First-principles data

With DFT-r2SCAN, we obtain for N on Si's site next to interstitial Ni in diamond cubic Si [Fd-3m] (charge +1, Cs symmetry, atom: the defect's N, with 3 Si and 1 Ni as neighbours) (remark: the structure may be metastable in r2SCAN; further local modes may be missing) a largest eigenvalue of the on-site force-constant matrix (all other atoms held fixed) of 17.7 eV/Å², an on-site IFC (intermediate axis, other atoms fixed) of 9.39 eV/Å² and a minimum principal value of the onsite force-constant tensor Φii (all other atoms clamped) of 7.91 eV/Å².
With DFT-r2SCAN, we obtain for a carbon dopant on a silicon site adjacent to a carbon dopant on a silicon site (C_Si–C_Si) in alpha-quartz silica (charge +1, C1 symmetry, atom: the defect's C with the shorter distance to its nearest O, with 3 O as neighbours) a largest eigenvalue of the on-site force-constant matrix (all other atoms held fixed) of 94.6 eV/Å², an on-site IFC (intermediate axis, other atoms fixed) of 51.3 eV/Å² and a minimum principal value of the onsite force-constant tensor Φii (all other atoms clamped) of 21.2 eV/Å².
Calculations on Si on C's site next to interstitial O in 4H-SiC [P63mc] (4H polytype, charge -2, Cs symmetry, atom: the defect's O, with 3 Si as neighbours) with DFT-r2SCAN yield a largest eigenvalue of the on-site force-constant matrix (all other atoms held fixed) of 28.8 eV/Å², an on-site IFC (intermediate axis, other atoms fixed) of 21.3 eV/Å² and a minimum principal value of the onsite force-constant tensor Φii (all other atoms clamped) of 13.5 eV/Å².
With DFT-r2SCAN, we obtain for P on O's site in monoclinic HfO2 [P21/c] (charge +1, at a 3-fold site of O, C1 symmetry, atom: the defect's P, with 1 O and 3 Hf as neighbours) a largest eigenvalue of the on-site force-constant matrix (all other atoms held fixed) of 26.8 eV/Å², an on-site IFC (intermediate axis, other atoms fixed) of 14.4 eV/Å² and a minimum principal value of the onsite force-constant tensor Φii (all other atoms clamped) of 10.2 eV/Å².
Calculations on the nitrogen self-interstitial (N_i) in gallium nitride (charge -1, Cs symmetry, atom: the defect's N, with 1 N and 3 Ga as neighbours) with DFT-r2SCAN yield a largest eigenvalue of the on-site force-constant matrix (all other atoms held fixed) of 34.1 eV/Å², an on-site IFC (intermediate axis, other atoms fixed) of 31.5 eV/Å² and a minimum principal value of the onsite force-constant tensor Φii (all other atoms clamped) of 8.32 eV/Å².
With DFT-r2SCAN, we obtain for C on N's site next to C on Si's site in β-Si3N4 [P63/m] (charge +2, C1 but nearly Cs symmetry, atom: the defect's C with the longer distance to its nearest N, with 1 N, 1 C and 1 Si as neighbours) a largest eigenvalue of the on-site force-constant matrix (all other atoms held fixed) of 43.0 eV/Å², an on-site IFC (intermediate axis, other atoms fixed) of 28.8 eV/Å² and a minimum principal value of the onsite force-constant tensor Φii (all other atoms clamped) of 10.6 eV/Å².